DFT (PBE) run on Sc4InAl3N8 (C2/m), uniaxial strain ∥ [100]: +1% finished: directionally averaged hole effective mass (harmonic mean) = 0.457 m₀, E_strain = 0.782 meV/atom, uniaxial stress σ (positive in tension) = 2.300 GPa
PBE+D3 run on orthorhombic MgSiN2 (Pna21), +1% biaxial strain in the (010) plane finished: directionally averaged hole effective mass (harmonic mean) = 1.415 m₀
DFT (PBE) run on KLaSn2O6 (Amm2) (remark: doubtful) finished: directionally averaged hole effective mass (harmonic mean) = 2.005 m₀
DFT (LDA) run on Mg3CdS4 (P-43m), -4.5% isotropic strain within the (111) plane finished: directionally averaged hole effective mass (harmonic mean) = 0.562 m₀
DFT (PBEsol) run on Li2CdSnS4 (Pmn21) finished: directionally averaged hole effective mass (harmonic mean) = 0.766 m₀
DFT (LDA) run on InCu7O4 (C2/m), uniaxial strain ∥ [001]: -0.5% finished: directionally averaged hole effective mass (harmonic mean) = 1.432 m₀
DFT (PBE) run on Sn5ZnSSe5 (Pm) finished: directionally averaged hole effective mass (harmonic mean) = 0.656 m₀
DFT (PBEsol) run on Pb2TiMnO6 (Fm-3m) (remark: not the ground state; doubtful) finished: directionally averaged hole effective mass (harmonic mean) = 1.311 m₀
GLLB-SC run on CuAu-I AlInAs2, +1.6% strain along [110], no Poisson relaxation finished: directionally averaged hole effective mass (harmonic mean) = 0.161 m₀
DFT (LDA) run on Sr2HfTiO6 (Amm2), +2% isotropic strain within the (001) plane finished: directionally averaged hole effective mass (harmonic mean) = 1.481 m₀
DFT (r2SCAN) run on t-zirconium(IV) oxide (remark: doubtful) finished: directionally averaged hole effective mass (harmonic mean) = 1.583 m₀
DFT (LDA) run on Li2GaBO4 (C2/m) (remark: doubtful) finished: directionally averaged hole effective mass (harmonic mean) = 2.496 m₀
DFT (PBEsol) run on Al4PSb3 (Pmm2) finished: directionally averaged hole effective mass (harmonic mean) = 0.332 m₀
DFT (r2SCAN) run on La2Zr2O7 (Fd-3m), +3% uniaxial strain along [001] (remark: doubtful) finished: directionally averaged hole effective mass (harmonic mean) = 0.830 m₀
DFT (r2SCAN) run on Tl2CdSe2O6 (R-3m), with the lattice vectors of K2CdSe2O6 finished: directionally averaged hole effective mass (harmonic mean) = 1.265 m₀
mBJ run on ScGa3O6 (Cm), +1% biaxial strain in the (001) plane (remark: doubtful) finished: directionally averaged hole effective mass (harmonic mean) = 1.549 m₀
WC run on Ca2ZrHfO6 (P4mm) (remark: doubtful) finished: directionally averaged hole effective mass (harmonic mean) = 1.635 m₀
PBEsol+U run on Pb2SnTiO6 (P4mm) finished: directionally averaged hole effective mass (harmonic mean) = 0.664 m₀
DFT (r2SCAN) run on Li7NbO6 (R3), under biaxial strain of +2% in the (0001) plane, other dimensions fixed finished: directionally averaged hole effective mass (harmonic mean) = 1.271 m₀
SCAN run on glaserite-type K3NaSe2O8 (remark: doubtful) finished: directionally averaged hole effective mass (harmonic mean) = 5.472 m₀
DFT (PBEsol) run on Al6PAs5 (Pm), -4.5% isotropic strain within the (001) plane finished: directionally averaged hole effective mass (harmonic mean) = 0.266 m₀, E_strain = 50.06 meV/atom, half-trace of the in-plane stress tensor (compression negative) = -8.316 GPa
TASK run on PbGeSi4 (Imm2) finished: directionally averaged hole effective mass (harmonic mean) = 0.138 m₀
DFT (PBEsol) run on GeSiN2O (Cm), uniaxial strain ∥ [100]: +1% (remark: doubtful) finished: directionally averaged hole effective mass (harmonic mean) = 2.825 m₀
DFT (PBE) run on CaSO4 (anhydrous calcium sulfate) (F-43m) (remark: doubtful) finished: directionally averaged hole effective mass (harmonic mean) = 3.949 m₀
PBEsol+U run on Ba3CdP2O (P4/mmm) finished: directionally averaged hole effective mass (harmonic mean) = 0.294 m₀
DFT (PBE) run on RbSb2 (C2/m) (remark: doubtful: the gap is so narrow that the bands may be inverted) finished: directionally averaged hole effective mass (harmonic mean) = 0.696 m₀
MS2 run on sinoite (disilicon dinitride oxide), uniaxial strain ∥ [001]: +2% finished: directionally averaged hole effective mass (harmonic mean) = 2.293 m₀
DFT (PBE) run on GeSi6C7 (R3m), with the lattice vectors of SnSi6C7 finished: directionally averaged hole effective mass (harmonic mean) = 0.633 m₀
DFT (LDA) run on BaSrHfZrO6 (Pmmm), uniaxial strain ∥ [001]: +0.5% (remark: doubtful) finished: directionally averaged hole effective mass (harmonic mean) = 1.197 m₀
DFT (PBE) run on Cs2LiLuCl6 (R-3m), +2.4% strain along [11-20], no Poisson relaxation finished: directionally averaged hole effective mass (harmonic mean) = 1.652 m₀
DFT (PBEsol) run on zinc-blende aluminium arsenide, -0.5% isotropic strain within the (001) plane finished: directionally averaged hole effective mass (harmonic mean) = 0.220 m₀, E_strain = 0.388 meV/atom, half-trace of the in-plane stress tensor (compression negative) = -0.533 GPa
DFT (r2SCAN) run on 2H-silver indium oxide (P63/mmc) (remark: doubtful) finished: directionally averaged hole effective mass (harmonic mean) = 2.101 m₀